1. NaAg3TiSe4 (P-43m): LDA elastic constant C44 6.50 GPa, ν (Hill average) 0.394, longitudinal sound speed in the polycrystalline material 3.237 km s⁻¹, transverse wave speed cT in a polycrystalline solid 1.353 km s⁻¹, ΘD (elastic) 156.5 K
2. CuSn2GaO4 (C2/m): HSE12s lowest q = 0 optical phonon frequency ν_opt (minus sign if imaginary) 81.05 cm⁻¹